{"compound": "Pd6InSb (palladium indium antimonide)", "space_group": "P-6m2, #187", "system": "neutral V(Pd) defect (site 1 of 2), 24-atom simulation cell, with respect to the elemental phases", "method": "hybrid DFT (HSE06)", "remark": "doubtful: it includes the strain energy of another functional's geometry", "formation energy [eV]": 1.18}
{"compound": "intermetallic Ir4PtCu", "space_group": "Amm2, #38", "method": "vdW-DF-cx", "near-Fermi-level density of states (DOS, window half-width ≈ 0.4 eV) [states/eV per atom]": 1.245}
{"compound": "TeP2O6F2", "space_group": "P-3", "method": "HSE06+BSE", "binding energy E_bind of the lowest momentum-direct exciton [eV]": 0.912, "lowest bright exciton energy [eV]": 4.226, "refractive index at λ = 589 nm from the Bethe–Salpeter equation": 1.918}
{"compound": "Gd3SbO7", "space_group": "Cmcm, #63", "system": "H(O) defect (site 1 of 4), 1 in every 28 substituted", "method": "DFT (r2SCAN)", "remark": "doubtful", "net spin magnetization integrated over the cell [Bohr magnetons]": 83.99, "largest local spin magnetic moment μ_spin [Bohr magnetons]": 6.926}